IrF₆ adsorbed on the Ir(211) surface precovered with 3.7 × 10^14 Si atoms/cm², 1.09 nm² cell by rev-vdW-DF2 (remark: it may split as it lands) -> sum of net atomic Bader charges over the adsorbate -2.09 e, ΔΦ (after minus before adsorption) 1.47 eV, highest adsorbate normal-mode frequency (harmonic approximation) 629 cm-1
cyclo[CCCH₂CHCHCHCHCH](ads) on Rh(100) by rev-vdW-DF2 -> sum of net atomic Bader charges over the adsorbate -0.46 e, ΔΦ upon adsorption (1 adsorbate per 1.16 nm²) -0.87 eV, highest adsorbate normal-mode frequency (harmonic approximation) 3037 cm-1